DFT results

At the revTPSS level, cubic GaAl3N4 (P-43m) shows a hole eff. mass (directional harmonic avg.) of 0.992 mₑ.
At the PBE+D3(BJ) level, hexagonal NbW3S8 (P-6m2) (P = 1.5 GPa) shows an average volume per atom of 17.2 Å³ per atom.